DFT results

Compound, Symmetry, Theory, Average distance from the W site to its 6 nearest neighbors [Å]
Mg2Zn2SnWO8, C2/m, r²SCAN, 2.030
monoclinic Se4WZr, No. 10, rVV10, 2.614